Calculated properties

Task: estimate the HISS result for Nᵢ in alpha-quartz silica (space group P3₂21, no. 154) (total magnetization (μB): 0 for q = +1, 1 for q = 0) (remark: such values missed their lab check).
Answer: vertical emission energy if radiative (electron capture at charge +1) 4.37 eV, vertical photoionization energy (electron release from charge 0) 7.80 eV, vertical emission energy if radiative (hole capture at charge 0) 1.18 eV and vertical photoionization energy (hole release from charge +1) 4.61 eV

Q: What does rev-vdW-DF2//r²SCAN+rVV10 give for bis(ethylcyclopentadienyl)ruthenium adsorbed on a full inhibitor layer of bis(dimethylamino)dimethylsilane (bound by SiMe2(NMe2)2 + H* → SiC4H12N* + C2H7N; 1.8 per nm²) on amorphous Al₂O₃ with 7.2×10¹⁴ OH/cm² (1.11 nm² supercell) (remark: not checked against measurements; one patch of a glass that a learned potential made; the slab has a lower form)?
A: The molecular adsorption energy (negative if bound) is -0.66 eV.

Task: estimate the DFT (r2SCAN) result for the Mg(Zn)-Oᵢ associate in monoclinic IGZO (space group P2/m, no. 10) (Ga and Zn ordered in rows, charge +2, atom: In with 6 O at 2.06 to 2.37 Å, 2.3 Å from the defect).
Answer: Bader charge of In (ground state) 1.94 e and change in the Bader charge of In (from the perfect crystal) 0.00 e

Q: What does harmonic transition-state theory on rev-vdW-DF2 give for the reaction MoO(Cp)* → MoO* + (Cp)* on Mo(110) (remark: this method missed its lab check on barriers)?
A: The log10 of the forward rate constant in s⁻¹ (200 °C) is 4.1, the log10 of the forward rate constant in s⁻¹ (300 °C) is 5.7, the log10 of the forward rate constant in s⁻¹ (400 °C) is 6.8 and the log10 of the backward rate constant in s⁻¹ (300 °C, per site at unit coverages) is 8.4.

Task: estimate the scalar-relativistic CCSD(T) result for the Ti + I system (two neutral atoms in free space) (lowest-energy electronic solution found, classical scattering integral over the repulsive part of the pair potential, energy as ECM) (remark: not checked against measurements; less sure, as one determinant describes the pair poorly).
Answer: momentum-transfer cross section (at 100 eV) 4.88 Å², momentum-transfer cross section (at 300 eV) 2.95 Å², momentum-transfer cross section (at 1000 eV) 1.49 Å² and momentum-transfer cross section (at 3000 eV) 0.758 Å²

Q: What does r²SCAN+rVV10 give for an unsupported 6-cation-layer (001) slab cleaved from ferroelectric o-HfO₂ (Pca21) (polar axis c, 1×2 cell, with 2 × (OH⁻ added on the positive face and H⁺ added on the negative face), doped with 1 Al for Hf and 1 interstitial H per 52 Å² cell, dopants in the outermost cation layer at the polarization's positive face) (remark: this method missed its lab check)?
A: The segregation energy from the film's middle (negative if favorable) is -1.597 eV per Al.

Task: estimate the r²SCAN+rVV10//rev-vdW-DF2 result for Ru(EtCp)(dmpd) adsorbed on Ru(0001) precovered with 1.3 (EtCp) per nm² (1.59 nm² cell, dmpd: 2,4-dimethylpentadienyl) (remark: the same calculation in rev-vdW-DF2 missed its lab check on clean surfaces).
Answer: adsorption energy (negative if bound) -1.52 eV and change in adsorption energy from the clean surface (positive if weaker) 0.42 eV

Task: estimate the DD-r²SCAN result for Br on O's site in monoclinic HfO2 (space group P21/c) (on the O site with 3 Hf neighbours at a mean 2.08 Å, net spin 1 μB at charge +4 and 0 μB at charge +3) (remark: it has rearranged away from the named sites; one charge is never the lowest (negative U); from an extrapolated curve; such values missed their lab check).
Answer: relaxation energy (charge +4, from the geometry of charge +3) 1.10 eV and Huang Rhys factor (charge +4, from the geometry of charge +3) 39

Task: estimate the r²SCAN+rVV10 result for the reaction OMe* + H* → MeOH (ligand's removal by adsorbed hydrogen; following MeOH → OMe* + H*) on bare W(110) (1.13 nm² cell) (remark: not checked against measurements).
Answer: activation barrier 1.96 eV, reverse barrier (from the adsorbed products) 0.20 eV and overall barrier (largest rise from any state to a later one, desorption included) 2.69 eV

Q: What does r²SCAN+rVV10 give for a C atom (bonded to 3 H and S) of intact adsorbed MeSH on pristine C54 TiSi₂(001) (surface concentration Γ = 0.64 nm⁻²) (remark: the thin slab distorts; the surface is metastable, as it has a lower form)?
A: The bond length C-H is 1.09 Å, the bond length C-S is 1.82 Å and the height above the adsorbate-free surface's top heavy atom is 3.3 Å.

Task: estimate the optB88-vdW//rev-vdW-DF2 result for the reaction CH3CH* → CH3* + CH* on Si-terminated TaSi2(10-12) (remark: the same calculation in rev-vdW-DF2 missed its lab check).
Answer: activation barrier from the adsorbed reactant 1.70 eV

Q: What does DFT (r2SCAN) give for interstitial H near the interface of pseudomorphic Si0.5Ge0.5 on Si(001) (4.2 Å into the Si0.5Ge0.5 from interface 1, bonded to 2 Si at charge +1, bonded to 1 Si at charge -1) (remark: one site in one model; shallow levels aren't counted)?
A: The stable charge with the Fermi level at the VBM of Si0.5Ge0.5 is 1 e and the stable charge with the Fermi level at the CBM of Si0.5Ge0.5 is -1 e.

Q: What does B3LYP-D4/C-PCM give for the second transition state in the aqueous cleavage of the Nb-N bond of NbO(OH)2-NHNbO(OH)2 (a cluster model of the oxidised surface of a nitride of Nb) by HF with H3O⁺ (3 further explicit waters, etchant at 1 mol/L, its parts already together, a path on which the metal first binds the new group; at this point: Nb-N breaks)?
A: The Nb-N distance (bond to the leaving group) is 3.300 Å and the magnitude of the imaginary frequency is 71 cm-1.

Q: What does PBEsol + non-self-consistent spin-orbit coupling on rescaled r²SCAN geometries give for a freestanding 1.94 nm thick membrane with (100) surface orientation, made of cubic ruthenium aluminide (space group Pm3̄m, no. 221) (13 atomic layers, Al-terminated on both sides, T = 300 K, transport along [010]) (remark: not checked against measurements)?
A: The ballistic conductance per width (Fermi level shifted by -0.2 eV) is 30.4 G₀/nm, the ballistic conductance per width (Fermi level shifted by -0.1 eV) is 28.1 G₀/nm, the ballistic conductance per width (Fermi level shifted by +0.1 eV) is 22.5 G₀/nm and the ballistic conductance per width (Fermi level shifted by +0.2 eV) is 19.6 G₀/nm.

Task: estimate the DFT (r2SCAN) result for a Ga atom (bonded to 4 O; 3.61 Å from the defect) at an O vacancy holding one H (charge -1; as H on metal; the missing O was bonded to 3 Ga; nearest metals Ga at 1.8 Å, Ga at 1.9 Å, Ga at 2.4 Å, Ga at 3.3 Å and Ga at 3.6 Å) in amorphous Ga₂O₃ (remark: such values missed their lab check; a learned potential made the glass; metals trap two of the electrons, and in HSE06 such forms are almost never as stable as charge +1).
Answer: quadrupole coupling C_Q of ⁷¹Ga -21.5 MHz and field-gradient asymmetry η 0.87

Q: What does rev-vdW-DF2 give for Al(CH₃CH(CH₂)CH₃)2Br* → Al(CH₃CH(CH₂)CH₃)Br* + CH₃CH(CH₂)CH₃* on the Al/Sc-terminated Al₃Sc(111) surface?
A: The Al-C distance in the transition state (breaking bond) is 2.77 Å, the magnitude of the transition state's imaginary frequency (rigid slab) is 108 cm-1, the net Bader charge on the adsorbate in the transition state is -1.23 e and the zero-point correction to the forward barrier is -0.01 eV.